Computed values

r2SCAN with HSE06 band edges gives a Mo-for-C substitution (MoC) in 4H-SiC (Wyckoff site 2b, CN = 4 (Si), d<sub>avg</sub> = 1.88 Å, elemental reservoirs) (remark: not converged with the cell's size; not checked against measurements) a defect formation energy at mid-gap of 8.11 eV and a most stable charge state with the Fermi level at midgap of 1 e.